Si(111) with one H on each top Si atom, etch step (*Si)3SiH + HF(g) → (*Si)2SiHF + *SiH (HF breaking the Si-Si back bond), 1.15 nm² surface cell / HSE06-D3(BJ)//r²SCAN+rVV10 (remark: r2SCAN+rVV10 missed its lab check on barriers) / reaction barrier with respect to the adsorbed reactant: 2.02 eV / ETS − E_separated reactants: 1.88 eV / reverse barrier: 2.01 eV
amorphous SiO2 slab with 4.1 Si-bound CH3 groups per nm² of surface, etch step (*O)2Si(CH3)2 + HF(g) + NH3(g) → (*O)2SiF(CH3) + CH4(g) + NH3(g) (HF replacing CH3, with NH3 as the proton's relay), Si center, neighbors before reaction O (1.64 Å), O (1.65 Å), C (1.84 Å) and C (1.85 Å), scission of the 1.84 Å bond, 1.45 nm² cell / rev-vdW-DF2//r²SCAN+rVV10 (remark: r2SCAN+rVV10 missed its lab check on barriers; a higher saddle may lie on the way; may include the release of crowding strain; one patch of a glass that a learned potential made; one site of one small amorphous model) / reaction barrier measured from the adsorbed initial state: 1.38 eV / energy of the transition state with respect to the infinitely separated reactants: 0.30 eV / ΔE‡_rev (adsorbed products → TS): 2.60 eV